Q: What does RPBE on rescaled r²SCAN geometries give for a pair of substitutional ruthenium (replacing copper) and interstitial carbon atoms in copper (space group Fm-3m) (108-site cell, d_pair = 3.10 Å, 3 host neighbors in common, CN(C–Cu) = 6) (remark: not checked against measurements; may not be converged with the k-mesh)?
A: The binding energy (positive for attraction) is -0.041 eV.